DFT results

At the hybrid DFT (HSE06) level, oxygen incorporated on the arsenic sublattice complexed with a gallium-on-arsenic antisite defect in ZB GaAs (in its lowest form at each charge) (remark: the spin is unsure) shows a formation energy change ΔE<sub>form</sub> at the VBM for defect charge +1 and a -1.5% hydrostatic change in cell volume of -45 meV, a formation energy change ΔE<sub>form</sub> at the VBM for defect charge +1 and a +1.5% hydrostatic change in cell volume of 31 meV, a strain-induced change in formation energy of the defect in charge state +1 with the Fermi level at the valence band maximum, most favourable orientation, (001) biaxial strain of -2% of -111 meV and a ΔE<sub>form</sub> (+1% strain, uniaxial stress ∥ [110], q = +1, E<sub>F</sub> at VBM, most stable orientation) of -30 meV.
According to hybrid DFT (HSE06), sulfur incorporated on the nitrogen sublattice complexed with iron incorporated on the gallium sublattice in wurtzite GaN (in its lowest form at each charge) (remark: not checked against measurements) has a ΔE<sub>f</sub> (q = 0) at a hydrostatic volume change ΔV/V<sub>0</sub> = -1.5% of 262 meV, a ΔE<sub>f</sub> (q = 0) at a hydrostatic volume change ΔV/V<sub>0</sub> = +1.5% of -257 meV, a formation energy at -2% (001) biaxial strain relative to the unstrained crystal, q = 0 of 570 meV, a formation energy at +2% (001) biaxial strain relative to the unstrained crystal, q = 0 of -574 meV, a strain-induced shift in formation energy for the lowest-energy defect orientation, uniaxial stress along [100], -1% strain, q = 0 of 89 meV and a strain-induced shift in formation energy for the lowest-energy defect orientation, uniaxial stress along [100], +1% strain, q = 0 of -107 meV.
According to hybrid DFT (HSE06), substitutional tellurium complexed with substitutional indium in diamond cubic Si (Fd-3m) (in its lowest form at each charge) has a formation energy change ΔE<sub>form</sub> at the VBM for defect charge +1 and a -1.5% hydrostatic change in cell volume of 222 meV, a formation energy change ΔE<sub>form</sub> at the VBM for defect charge +1 and a +1.5% hydrostatic change in cell volume of -217 meV, a strain-induced change in formation energy of the defect in charge state +1 with the Fermi level at the valence band maximum, most favourable orientation, (001) biaxial strain of -2% of 459 meV, a strain-induced change in formation energy of the defect in charge state +1 with the Fermi level at the valence band maximum, most favourable orientation, (001) biaxial strain of +2% of -206 meV, a ΔE<sub>form</sub> (-1% strain, uniaxial stress ∥ [110], q = +1, E<sub>F</sub> at VBM, most stable orientation) of 152 meV and a ΔE<sub>form</sub> (+1% strain, uniaxial stress ∥ [110], q = +1, E<sub>F</sub> at VBM, most stable orientation) of -55 meV.
According to hybrid DFT (HSE06), W on Hf's site next to Y on Hf's site in HfZrO4 (Pc) (an ordered alloy, in its lowest form at each charge) (remark: the supercell may bias an open shell's anisotropy; not checked against measurements) has a formation energy change ΔE<sub>form</sub> at the VBM for defect charge -1 and a -1.5% hydrostatic change in cell volume of 96 meV, a formation energy change ΔE<sub>form</sub> at the VBM for defect charge -1 and a +1.5% hydrostatic change in cell volume of -85 meV, a change in defect formation energy at -2% biaxial strain in the (001) plane for charge state -1, with the Fermi level at the VBM of 140 meV, a change in defect formation energy at +2% biaxial strain in the (001) plane for charge state -1, with the Fermi level at the VBM of -130 meV, a ΔE<sub>f</sub> (q = -1, E<sub>F</sub> = E<sub>VBM</sub>) at -1% strain under uniaxial stress along [100] of -10 meV and a ΔE<sub>f</sub> (q = -1, E<sub>F</sub> = E<sub>VBM</sub>) at +1% strain under uniaxial stress along [100] of 8 meV.